formula & symmetry & case & functional & computed band-gap energy [eV] \\
\hline
GaSbTe & R-3m & - & r2SCAN+rVV10 & 0.00 \\
Br$_6$Cs$_4$Sn & R-3c & start: r²SCAN & GW (G₀W₀@r2SCAN) & 5.53 \\
B$_9$Re$_3$Ru$_2$Ti & P-62m & - & DFT-r2SCAN & 0.00 \\
GeO$_4$Pt & P2/m & - & DFT-HSE06 & 1.42 \\
B$_8$CaO$_{16}$Sr$_3$ & P2 & - & G0W0 with spin-orbit coupling & 8.30 \\
Mg$_2$O$_8$W$_3$ & P6$_3$mc & - & DD-r2SCANH with spin-orbit coupling & 3.52 \\
Lu$_2$MoO$_6$ & C2/c & - & DFT-HSE06 & 3.19 \\
InC3Br & R-3m & - & DFT-HSE06 & 0.06 \\